DFT results

Ca2Cu3AlSi4 [P-4m2] was studied in r2SCAN, where its volume equals 16.5 Å³/atom.
C20H28Cu3N4O16 [P-1] was studied in r²SCAN+rVV10, where its volume equals 9.3 Å³/atom.
Within r2SCAN, Na2SrZrF8 [I-4] is found to have a volume of 14.0 Å³/atom.
ZrRhIrPt [Pmmm] was studied in r2SCAN, where its volume equals 15.6 Å³/atom.
Within r2SCAN, Ca3Ga2Si2 [Immm] is found to have a volume of 23.5 Å³/atom.
Within r2SCAN, V9Ga2Sn [Pmmm] is found to have a volume of 14.3 Å³/atom.
Within r2SCAN, YCu6In6 [Immm] is found to have a volume of 17.4 Å³/atom.
Fe4O5F3 [P1] was studied in r²SCAN+U, where its volume equals 10.8 Å³/atom.
Within r²SCAN+rVV10, Y5SnSe4 [I4/m] is found to have a volume of 25.0 Å³/atom.
Within r²SCAN+rVV10, Ba2GeSb2 [C2/m] is found to have a volume of 34.9 Å³/atom.
Ca2MgRh4Ga3 [P-4m2] was studied in r2SCAN, where its volume equals 18.3 Å³/atom.
Within r2SCAN, HfMo7 [Im-3m] is found to have a volume of 16.1 Å³/atom.
MoCoZn [I4mm] was studied in r2SCAN, where its volume equals 13.2 Å³/atom.
Ba12InGa5 [C2/m] was studied in r2SCAN, where its volume equals 44.2 Å³/atom.
Within r2SCAN, ZrCoSi [Cmcm] is found to have a volume of 14.7 Å³/atom.
WPd12Sn3 [P4/mmm] was studied in r2SCAN, where its volume equals 15.7 Å³/atom.